DFT results

compound	symmetry	case	functional	remark	result
Nb2Si3C5	R3m	+1% uniaxial strain along [0001]	GGA-PBEsol	-	DOS within ~0.2 eV of E_F 0.394 states/eV per atom; strain energy E_s 1.227 meV atom⁻¹; axial stress under uniaxial loading (tensile positive) 3.282 GPa
orthorhombic Pt3PbS4	Pmmm, No. 47	-	GGA-PBEsol	-	DOS within ~0.2 eV of E_F 0.405 states/eV per atom
tetragonal CrNbN2	P4/mmm, No. 123	under uniaxial strain of +3% in the [100] direction	GGA-PBEsol	-	DOS within ~0.2 eV of E_F 0.475 states/eV per atom; mean Fermi velocity ⟨v_F⟩ 5.699 10⁵ m/s; spin polarization near the Fermi level 6.61 %; maximum local spin moment 2.421 μB; axial stress under uniaxial loading (tensile positive) 11.28 GPa
hexagonal VBC	P-6m2, No. 187	under biaxial strain of +1.2% in the (11-20) plane	RPBE	-	DOS within ~0.2 eV of E_F 0.612 states/eV per atom; mean Fermi velocity ⟨v_F⟩ 4.206 10⁵ m/s
tetragonal PdPtW6	P4/mmm, No. 123	-	GGA-PBE	-	DOS within ~0.2 eV of E_F 0.776 states/eV per atom
rock-salt LaTe	-	-	LDA	-	DOS within ~0.2 eV of E_F 0.564 states/eV per atom; mean Fermi velocity ⟨v_F⟩ 8.338 10⁵ m/s; G_VRH 24.36 GPa; VRH Young's modulus 65.19 GPa; single-crystal elastic constant C11 174.9 GPa; single-crystal elastic constant C12 13.32 GPa
monoclinic ordered NbAs0.25P0.75	C2, No. 5	under uniaxial strain of -3% in the [010] direction	GGA-PBE	doubtful	DOS within ~0.2 eV of E_F 0.120 states/eV per atom
hexagonal CdAu2Pt2Ge	P-6m2, No. 187	lattice fixed to that of Ni2Au2CdGe	GGA-PBEsol	-	DOS within ~0.2 eV of E_F 0.415 states/eV per atom